Calculated properties

optB86b-vdW gives MoReS<sub>4</sub> (space group No. 8) a calculated band gap of 0.00 eV. HSE06@PBE gives a CdZrN<sub>2</sub>(10-10) slab (space group No. 166) (3.8-Å-thick slab) a calculated band gap of 1.02 eV.